First-principles data

rev-vdW-DF2 gives the reaction HCHO* → CH2* + O* on Mo(110) precovered with 2.3 (Cp) per nm² (1.75 nm² cell) (remark: this method missed its lab check on clean surfaces' barriers; the clean surface's cell may differ in width) an E$_{TS}$(covered) − E$_{TS}$(clean), both relative to the gas phase of 0.07 eV. r2SCAN+rVV10//rev-vdW-DF2 predicts that the reaction Ti(C6H6)2* → Ti(cyclo[CCHCHCHCHCH])(C6H6)* + H* on Si-terminated C54-TiSi2(111) precovered with 8.8 Cl per nm² (1.82 nm² cell) (remark: the same calculation in rev-vdW-DF2 missed its lab check on clean surfaces' barriers; the layer has a lower arrangement that the search missed; the barrier may be far too high, as the path may not begin at the reactant's lowest pose; the surface itself rearranges; the layer rearranges into a higher form than its reference, and a lower one may exist; may include a further rebuilding of the surface; only an estimate, as no saddle converged; it binds differently on the clean surface) has an E$_{TS}$(covered) − E$_{TS}$(clean), both relative to the gas phase of 0.02 eV. rev-vdW-DF2 gives the reaction NiCp(NO)* → Ni(cyclo[CCHCHCHCH])(NO)* + H* on Ni/Si-terminated NiSi(111) precovered with 1.9 (Cp) per nm² (1.54 nm² cell) (remark: this method missed its lab check on clean surfaces' barriers; the clean surface's cell may differ in width) an E$_{TS}$(covered) − E$_{TS}$(clean), both relative to the gas phase of -0.09 eV. r2SCAN+rVV10//rev-vdW-DF2 predicts that the reaction Al(CH3)3* → Al(CH3)2* + CH3* on Al/Sc-terminated Al3Sc(111) precovered with 8.6 CH3 per nm² (1.16 nm² cell) (remark: the same calculation in rev-vdW-DF2 missed its lab check on clean surfaces' barriers; the barrier may be too high, as the path starts above the reactants' lowest state; it binds differently on the clean surface) has an E$_{TS}$(covered) − E$_{TS}$(clean), both relative to the gas phase of 2.31 eV. rev-vdW-DF2 gives the dissociation of TiBr$_{4}$* into TiBr$_{3}$* and Br* on the Al-terminated Al$_{3}$Ti(110) surface precovered with 17.1 Al atoms/nm² (1.4 nm² cell) (remark: this method missed its lab check on clean surfaces' barriers; DFT didn't follow the whole path; it binds differently on the clean surface; the clean surface's value is doubtful) an E$_{TS}$(covered) − E$_{TS}$(clean), both relative to the gas phase of 1.39 eV. r2SCAN+rVV10//rev-vdW-DF2 gives the reaction N2H4* → NH2NH* + H* on Ru(10-15) precovered with 1.2 chd per nm² (1.69 nm² cell, chd: 1,3-cyclohexadiene) (remark: the same calculation in rev-vdW-DF2 missed its lab check on clean surfaces' barriers; the clean surface's cell may differ in width) an E$_{TS}$(covered) − E$_{TS}$(clean), both relative to the gas phase of 0.43 eV. RPBE//rev-vdW-DF2 predicts that the reaction Rh(acac)(cod)* → Rh(acac)* + cod* on Rh(111) precovered with 10.2 H per nm² (1.57 nm² cell, acac: acetylacetonate, cod: 1,5-cyclooctadiene) (remark: the clean surface's value is doubtful; only an estimate, as no saddle converged) has an E$_{TS}$(covered) − E$_{TS}$(clean), both relative to the gas phase of -0.26 eV. optB88-vdW//rev-vdW-DF2 gives the surface reaction MoI$_{4}$* + H* ⟶ MoI$_{3}$* + HI* over Si-terminated Mo$_{3}$Si(110) with 14.8 nm⁻² of preadsorbed H (1.35 nm² cell) (remark: the same calculation in rev-vdW-DF2 missed its lab check on clean surfaces' barriers; the barrier may be far too high, as the path may not begin at the reactant's lowest pose; the layer rearranges into a higher form than its reference, and a lower one may exist; only an estimate, as no saddle converged) an E$_{TS}$(covered) − E$_{TS}$(clean), both relative to the gas phase of 1.79 eV. optB88-vdW//rev-vdW-DF2 gives SiH$_{2}$I$_{2}$* → SiH$_{2}$I* + I* over Si-terminated CoSi$_{2}$(111) in the presence of 1.3 iPr-amd per nm² (1.49 nm² cell, iPr-amd: N,N'-diisopropylacetamidinate) (remark: the same calculation in rev-vdW-DF2 missed its lab check on clean surfaces' barriers; the clean surface's cell may differ in width; it binds differently on the clean surface) an E$_{TS}$(covered) − E$_{TS}$(clean), both relative to the gas phase of -0.05 eV. r2SCAN+rVV10//rev-vdW-DF2 gives the reaction Si3H8* → SiH3SiHSiH3* + H* on Co/Si-terminated CoSi(100) precovered with 3.4 CH2CHCH2 per nm² (1.17 nm² cell) (remark: the same calculation in rev-vdW-DF2 missed its lab check on clean surfaces' barriers; the layer rearranges into a higher form than its reference, and a lower one may exist; the slab's lower magnetic state isn't used; the clean surface's value is doubtful) an E$_{TS}$(covered) − E$_{TS}$(clean), both relative to the gas phase of 2.06 eV. r2SCAN+rVV10//rev-vdW-DF2 gives the reaction Ir(EtCp)(cod)* → Ir(cod)* + (EtCp)* on Ir(211) precovered with 7.7 CO per nm² (1.82 nm² cell, cod: 1,5-cyclooctadiene) (remark: the same calculation in rev-vdW-DF2 missed its lab check on clean surfaces' barriers; the clean surface was searched harder than the layer; DFT didn't follow the whole path; it binds differently on the clean surface) an E$_{TS}$(covered) − E$_{TS}$(clean), both relative to the gas phase of 3.17 eV. rev-vdW-DF2 predicts that the reaction Ru(dmbd)(CO)3* → Ru(CH3C(CH2)C(CH2)CH2)(CO)3* + H* on Al-terminated RuAl(100) precovered with 6.2 CH3 per nm² (1.61 nm² cell, dmbd: 2,3-dimethylbutadiene) (remark: this method missed its lab check on clean surfaces' barriers; the barrier may be too high, as the path starts above the reactants' lowest state; it binds differently on the clean surface) has an E$_{TS}$(covered) − E$_{TS}$(clean), both relative to the gas phase of 1.92 eV. r2SCAN+rVV10//rev-vdW-DF2 predicts that SiH$_{2}$I$_{2}$(a) → SiH$_{2}$I(a) + I(a) on Si-terminated NiSi$_{2}$(111) predosed to a coverage of 8.7 Cl atoms/nm² (1.15 nm² cell) (remark: the same calculation in rev-vdW-DF2 missed its lab check on clean surfaces' barriers; the barrier may be too high, as the path starts above the reactants' lowest state; the surface itself rearranges; the layer rearranges into a higher form than its reference, and a lower one may exist; it binds differently on the clean surface) has an E$_{TS}$(covered) − E$_{TS}$(clean), both relative to the gas phase of 2.55 eV. RPBE//rev-vdW-DF2 predicts that the decomposition of HF* to F* and H* on the (110) surface of Al$_{3}$Ta, Al-terminated and precovered with 17.2 F per nm² (1.4 nm² cell) (remark: the layer has a lower arrangement that the search missed; the surface itself rearranges; counts from the reactant's rearranged layer; the top may be too high, as its layer is in a higher form than the reactant's; may include a further rebuilding of the surface; the layer is metastable; it binds differently on the clean surface) has an E$_{TS}$(covered) − E$_{TS}$(clean), both relative to the gas phase of 1.32 eV. rev-vdW-DF2 gives the reaction Mo(CO)6* → Mo(CO)5* + CO* on Si-terminated tetragonal MoSi2(112) precovered with 19.4 Mo per nm² (1.65 nm² cell) (remark: this method missed its lab check on clean surfaces' barriers; only an estimate, as no saddle converged; the clean surface's value is doubtful; the top lies below the separated reactants or products) an E$_{TS}$(covered) − E$_{TS}$(clean), both relative to the gas phase of -5.47 eV. RPBE//rev-vdW-DF2 gives the surface reaction Si$_{3}$H$_{8}$* → SiH$_{3}$SiHSiH$_{3}$* + H* over MnP-structured RhSi(011), Si-terminated, axes b < a < c, with a preadsorbed F density of 10.1 per nm² (1.58 nm² cell) (remark: the layer has a lower arrangement that the search missed; the surface itself rearranges; counts from the reactant's rearranged layer; the top may be too high, as its layer is in a higher form than the reactant's; may include a further rebuilding of the surface; the clean surface was searched harder than the layer; DFT didn't follow the whole path; it binds differently on the clean surface) an E$_{TS}$(covered) − E$_{TS}$(clean), both relative to the gas phase of 0.14 eV.